gas-phase reaction of MoI$_4$ with H$_2$ giving the oxidative-addition product MoH$_2$I$_4$ | ωB97X-D3(BJ) | hydrogen–hydrogen distance for the ruptured bond in the reaction product: 1.47 Å | Mayer BO of the ruptured H-H bond at the product geometry: 0.07 | newly formed Mo–H bond distance in the product: 1.63 Å | Mayer bond order (MBO) of the newly formed Mo–H bond in the product: 0.83 | Hirshfeld charge of the molybdenum atom in the product: 0.35 e
reactant complex of the gas-phase protolysis TaH2Cp2Cl + HCl → TaHCp2Cl2 + H2, multiplicity = 1 | ωB97X-D3(BJ) | hydrogen–hydrogen distance for the bond formed by the reaction: 2.70 Å | H–H Mayer bond order (bond formed in the reaction): 0.00